First-principles data

[r2SCAN+D3(BJ)] 2H β-gallium monoselenide (remark: doubtful: the differences between the cells may be largely numerical noise or rounding): lowest optical phonon at the zone centre (negative if imaginary) = 28.22 cm⁻¹
[GGA-PBEsol] TiPtAuLi (I4̄m2), in the TiPtAuCu lattice: lowest optical phonon at the zone centre (negative if imaginary) = 84.77 cm⁻¹
[GGA-PBEsol] La₃Au (P4/mmm): lowest optical phonon at the zone centre (negative if imaginary) = 41.85 cm⁻¹
[GGA-PBEsol] TiGeO₄ (I4̄m2): lowest optical phonon at the zone centre (negative if imaginary) = 187.3 cm⁻¹, mean electronic relative permittivity = 5.338, long-wavelength refractive index (mean over directions) = 2.310, birefringence (extraordinary less ordinary index) = 0.017
[GGA-PBEsol] RbSnTe₂F (P2₁/m): lowest optical phonon at the zone centre (negative if imaginary) = 43.38 cm⁻¹
[PET-OMat-S (machine-learned potential)] ScHf3Zr2 (P-62m): lowest optical phonon at the zone centre (negative if imaginary) = 93.58 cm⁻¹
[WC] β1-trinickel silicide, shear strain of +6.75% between the [110] and [001] directions: lowest optical phonon at the zone centre (negative if imaginary) = 176.8 cm⁻¹
[r²SCAN] In2O3 (C2/m), -1.5% uniaxial strain along [100]: lowest optical phonon at the zone centre (negative if imaginary) = 64.23 cm⁻¹
[r²SCAN] stannite copper cadmium germanium selenide (I4̄2m), +1.6% [100] uniaxial strain, lateral dimensions fixed: lowest optical phonon at the zone centre (negative if imaginary) = 48.05 cm⁻¹
[GGA-PBEsol] Pt3Cd (Pm-3m): lowest optical phonon at the zone centre (negative if imaginary) = 115.6 cm⁻¹, electron-phonon coupling constant λ = 0.410, electrons' mean free path at 300 K = 7.027 nm
[SevenNet-0+D3(BJ) (machine-learned potential)] Ga₂PbBr₆ (R3), under biaxial strain of -4.5% in the (0001) plane, other dimensions fixed: lowest optical phonon at the zone centre (negative if imaginary) = 23.48 cm⁻¹
[GGA-PBEsol] NiIn (P6/mmm), on the lattice of CuIn: lowest optical phonon at the zone centre (negative if imaginary) = 74.55 cm⁻¹
[r2SCAN+D3(BJ)] Mg₂ZrS₃O (Cm): lowest optical phonon at the zone centre (negative if imaginary) = 100.0 cm⁻¹, mean electronic relative permittivity = 4.789, long-wavelength refractive index (mean over directions) = 2.188
[r²SCAN] Pb₂GeSiTe₈ (C2/m): lowest optical phonon at the zone centre (negative if imaginary) = -59.77 cm⁻¹
[BEEF-vdW] NaGaAs (C2/m), -3% biaxial strain in the (001) plane (remark: doubtful: the pseudopotential, basis or grid may have caused an error): lowest optical phonon at the zone centre (negative if imaginary) = -40.78 cm⁻¹
[LDA] LiLuNiSn (F4̄3m): lowest optical phonon at the zone centre (negative if imaginary) = 154.2 cm⁻¹